low-density non-crystalline InGaZnO4 (mass density 5.53 g/cm³), In atom (neighbours O at 2.02, 2.10, 2.18 and 2.23 Å; H at 1.88 Å; nearest metal In at 3.24 Å; 1.88 Å from the defect) at an O vacancy holding two H (charge 0; as two H on metals; the missing O was bonded to 4 In; nearest metals In at 2.1 Å, In at 2.3 Å, In at 2.3 Å, In at 2.5 Å and Zn at 3.5 Å) by LAK ΔSCF on r2SCAN geometries (remark: not checked against measurements; a learned potential made the glass; the structure isn't a minimum in HSE06) → ΔE_B(In 3d) with respect to the pristine-film In average 0.17 eV